Q: What does GGA-PBEsol give for the point defect N_C (site 3 of 5) in Nb₂Si₃C₅ in P3m1, No. 156 (1 of 20 replaced)?
A: The substitution energy is -2.1 eV.

Task: estimate the r2SCAN+SOC result for the point defect In_Mg (next to 4 Mg and 12 Zn) in Mg₃TiZn₈ in P3m1, No. 156 (1 of 9 replaced) (remark: doubtful: it includes the strain energy of another functional's geometry).
Answer: substitution energy 0.4 eV